monoclinic sodium yttrium chloride in #14 by r²SCAN+rVV10 → rms displacement at 298 K (Cl, a) 0.168 Å, rms displacement at 298 K (Cl, b) 0.160 Å, rms displacement at 298 K (Cl, c) 0.179 Å